Calculated properties

Compound  Space group  Functional  Estimated energy of Ce³⁺'s lowest 4f-5d absorption [eV]
La2MgO2Se2  Ibam  r2SCAN+U ΔSCF, scaled to measurement  2.88